Simulation summary

| Formula | Symmetry | Functional | Band centre from the Fermi level (filled shells, S 3p) [eV] |
|---|---|---|---|
| RaZnAm2S5 | I4/mcm | r²SCAN | -2.42 |